Simulation summary

Crystal & Symmetry & Case & experiment & Theory & Result \\
\hline
Ba8PdPt2Au & P2/m & - & - & r²SCAN & calculated band gap including spin-orbit coupling 0.00 eV \\
tetragonal La$_{2}$Pd$_{5}$Si$_{2}$ & P4/mmm & - & - & r²SCAN & mean atoms-in-molecules (AIM) charge on La 1.58 e; mean atoms-in-molecules (AIM) charge on Pd -0.67 e; mean atoms-in-molecules (AIM) charge on Si 0.09 e \\
C26H24CoN10O4S4 & P-1 & - & - & r²SCAN+rVV10 & V$_{zz}$(Co) -13.5 ×10²¹ V/m²; electric field gradient asymmetry η at the cobalt nucleus 0.76; Co NQCC (absolute value) 137 MHz; max. NQR freq. (Co) 27.5 MHz \\
tetragonal VMnNi$_{6}$ & P4/mmm & - & - & r²SCAN & V$_{zz}$(V) 0.14 ×10²¹ V/m²; electric field gradient asymmetry η at the vanadium nucleus 0.00; V NQCC (absolute value) 0.179 MHz; max. NQR freq. (V) 0.038 MHz; V$_{zz}$(Mn) 0.50 ×10²¹ V/m²; electric field gradient asymmetry η at the manganese nucleus 0.00 \\
Cs3As2Cl9 & P-3m1 & - & - & r²SCAN+rVV10 shifted to the HSE06 gap & static index of refraction (electronic only) 2.03; ion-clamped dielectric constant 4.11; n(589 nm) 2.14; zero-frequency electronic birefringence Δn(0) 0.000; optical birefringence at 589 nm 0.002; Abbe no. 11 \\
Dy3PbC & Pm-3m & - & - & r²SCAN & bulk modulus 86 GPa \\
orthorhombic Ag(O$_{2}$)F & C222$_{1}$ & - & - & r²SCAN & hole effective mass along the a axis 4.2 m₀; hole effective mass along the c axis 4.8 m₀; effective hole mass parallel to b 25 m₀ \\
orthorhombic La$_{2}$Zn$_{2}$Sn & Cmmm & - & - & r²SCAN & colour parameter L* 76; a* (CIELAB colour) 1; b* coordinate in CIELAB colour space -2; chroma C* 2 \\
UIr2 & Fd-3m & - & - & r²SCAN & formation energy from the elements -0.68 eV per atom \\
monoclinic Ca$_{2}$NiSi$_{2}$ & C2/m & - & - & r²SCAN & shear modulus of elasticity 34.4 GPa; elastic modulus 87.7 GPa; Poisson's ratio (μ) 0.27; D$_{calc}$ 3.11 g cm⁻³; incompressibility K 62.1 GPa; A^U 0.56 \\
AsTe & I4/mmm & - & - & r²SCAN+rVV10 & mean As Bader volume 23.9 Å³; mean Te Bader volume 29.9 Å³ \\
monoclinic Se & Cc & - & - & r²SCAN+rVV10 & electron band mass 0.66 m₀ \\
monoclinic RbLiYI$_{5}$ & C2/c & - & - & r²SCAN+rVV10 & E_above_hull 38 meV atom⁻¹; atomisation energy per atom 3.31 eV per atom; D$_{calc}$ 4.02 g cm⁻³; formation enthalpy with spin-orbit coupling -1.539 eV per atom \\
TaAuZn2 & P4mm & - & - & r²SCAN & Fermi-level density of states g(E$_{F}$) in the presence of SOC 0.28 per eV per atom \\
cubic AuZnAl & F$\bar{4}$3m & gold-197 Mössbauer spectra & - & r²SCAN & quadrupole splitting (QS) at the Au site 0.00 mm/s \\
CsCl-type CaHg & Pm-3m & - & formation enthalpy -114 kJ/mol (298 K, Knudsen effusion mass spectrometry) & r²SCAN & formation energy from the elements -0.60 eV per atom \\
monoclinic Cs$_{2}$Ag$_{2}$PuSe$_{4}$ & C2/m & - & - & r²SCAN+rVV10 shifted to the HSE06 gap & calculated absorption onset relative to the band gap 0.42 eV; optical absorption edge at 10 μm⁻¹ (direct transitions only) 1.23 eV; linear absorption coefficient (direct transitions, 589 nm) 5.4 per μm; ideal solar cell efficiency η (thickness L = 0.5 μm, direct absorption) 17.9 % \\
tetragonal LaNiRhSnAs & P4/nmm & - & - & r²SCAN & unscreened Drude ħω_p 4.44 eV; minimum unscreened plasma energy over polarizations 3.87 eV; lowest plasmon energy ħω_pl 14.52 eV; solar absorptance at zero transmittance 46 %; visible light transmittance of a 10 nm film 35 %; width of the hyperbolic region 0.00 eV \\
Zr3Fe2Ge4 & C2/m & - & - & r²SCAN & elastic tensor component C$_{44}$ 59.5 GPa; elastic tensor component C$_{55}$ 72.6 GPa; elastic tensor component C$_{66}$ 92.9 GPa; elastic tensor component C$_{15}$ 9.6 GPa; elastic tensor component C$_{25}$ 6.4 GPa; elastic tensor component C$_{35}$ -23.4 GPa \\
cubic Cs$_{2}$TlMoCl$_{6}$ & Fm$\bar{3}$m & - & - & r²SCAN+U+rVV10 shifted to the HSE06 gap & static index of refraction (electronic only) 1.90; ion-clamped dielectric constant 3.61; n(589 nm) 1.98; Abbe no. 15; optical absorption edge at 1 μm⁻¹ (direct transitions only) 3.71 eV; calculated absorption onset relative to the band gap 0.03 eV \\
Ag3Au2Zn4 & C2/m & - & - & r²SCAN & density of states at the Fermi energy 0.25 per eV per atom \\
TlCdAsCl6 & P312 & - & - & r²SCAN+rVV10 & E_above_hull 79 meV atom⁻¹; atomisation energy per atom 2.71 eV per atom; D$_{calc}$ 3.84 g cm⁻³; formation enthalpy with spin-orbit coupling -1.068 eV per atom \\
SmRuGe & Pnma & 99Ru Mössbauer spectrum & - & r²SCAN & Ru Mössbauer shift δ (w.r.t. Ru metal) -0.39 mm/s; ruthenium nuclear quadrupole coupling e²Qq 0.62 mm/s; V$_{zz}$(Ru) 7.95 ×10²¹ V/m²; electric field gradient asymmetry η at the ruthenium nucleus 0.19 \\
rhombohedral CsK$_{2}$SbF$_{6}$ & R3 & - & - & r²SCAN shifted to the HSE06 gap & static index of refraction (electronic only) 1.52; ion-clamped dielectric constant 2.32; n(589 nm) 1.54; zero-frequency electronic birefringence Δn(0) 0.030; optical birefringence at 589 nm 0.033; Abbe no. 43 \\